Calculated properties

Crystal & Space group & Functional & Result \\
\hline
Pb4Sn2Ta2O13 & Imm2 & r²SCAN & average Bader volume per Pb atom 21.8 Å³; average Bader volume per Sn atom 9.9 Å³; average Bader volume per Ta atom 9.0 Å³; average Bader volume per O atom 13.5 Å³ \\
SrAg & Pnma & r²SCAN & average Bader volume per Sr atom 23.5 Å³; average Bader volume per Ag atom 39.6 Å³ \\
Sc$_2$Rh$_5$Ge & Pbam & r²SCAN & average Bader volume per Sc atom 9.2 Å³; average Bader volume per Rh atom 17.2 Å³; average Bader volume per Ge atom 13.6 Å³ \\
Ca$_4$ZnGa$_3$ & Pmm2 & r²SCAN & average Bader volume per Ca atom 16.2 Å³; average Bader volume per Zn atom 33.7 Å³; average Bader volume per Ga atom 35.9 Å³ \\
NaAu$_2$F$_7$ & C2/c & r²SCAN & average Bader volume per Na atom 8.5 Å³; average Bader volume per Au atom 17.8 Å³; average Bader volume per F atom 15.2 Å³ \\
La$_3$N$_2$I$_3$ & Cmcm & r2SCAN+rVV10 & average Bader volume per La atom 22.7 Å³; average Bader volume per N atom 17.5 Å³; average Bader volume per I atom 43.6 Å³ \\
Ti$_{13}$Ni$_2$ & P$\bar{1}$ & r²SCAN & average Bader volume per Ti atom 15.4 Å³; average Bader volume per Ni atom 21.5 Å³ \\
La$_4$TiN$_5$ & I4 & r²SCAN & average Bader volume per La atom 19.9 Å³; average Bader volume per Ti atom 9.3 Å³; average Bader volume per N atom 15.8 Å³ \\
CuCrVS4 & Imma & r²SCAN & average Bader volume per Cu atom 13.2 Å³; average Bader volume per Cr atom 9.6 Å³; average Bader volume per V atom 9.2 Å³; average Bader volume per S atom 21.9 Å³ \\
Pt2AgAu & C2/m & r²SCAN & average Bader volume per Pt atom 17.1 Å³; average Bader volume per Ag atom 14.4 Å³; average Bader volume per Au atom 16.9 Å³ \\
Zr$_8$Ni$_{21}$ & P$\bar{1}$ & r²SCAN & average Bader volume per Zr atom 12.8 Å³; average Bader volume per Ni atom 13.4 Å³ \\
La2MgPd4Sb3 & P-4m2 & r²SCAN & average Bader volume per La atom 23.4 Å³; average Bader volume per Mg atom 6.9 Å³; average Bader volume per Pd atom 23.5 Å³; average Bader volume per Sb atom 25.3 Å³ \\